DFT results

silver subfluoride (Ag2F), ε_[1-100] = +1%, uniaxial; PBE+D3(BJ); density of states within about 0.2 eV of the Fermi level 0.121 states/eV per atom
WTa2 (space group P-3m1); GGA-PBEsol; resistivity times mean free path, ρλ (in the basal plane) 6.056 10⁻¹⁶ Ω m²; resistivity times mean free path, ρλ (along c) 6.229 10⁻¹⁶ Ω m²